We ran transition-state theory on optB88-vdW//r2SCAN+rVV10 on the reaction O-H* + HfCp2Cl2 → O-Hf(C5H5)Cl2* + CpH (HfCp2Cl2 = dichlorobis(cyclopentadienyl)hafnium) at a full inhibitor layer of acetic acid (bound by AcOH + OH* → C2H3O2* + H2O; 3.4 per nm²), less one molecule per cell, on amorphous SiO<sub>2</sub> with 4.1 OH/nm² (supercell area 1.45 nm², p<sub>gas</sub> = 10 Pa) (remark: not checked against measurements; one patch of a glass that a learned potential made; the slab has a lower form; with estimated vibrations) and found that its log10 of net reaction events per site per second at 150 °C, disregarding competing reactions is -8.7, its log10 of net reaction events per site per second at 250 °C, disregarding competing reactions is -7.5 and its log10 of net reaction events per site per second at 350 °C, disregarding competing reactions is -6.8.